DFT results

compound; symmetry; system; method; remark; vacuum work function [eV]
Ta2C; R-3m; (10-11) surface, 13.2 Å film; DFT (PBEsol); doubtful: the cells may differ in a second way, such as a distortion that only some of them made, so their differences needn't come from the stated change; 4.27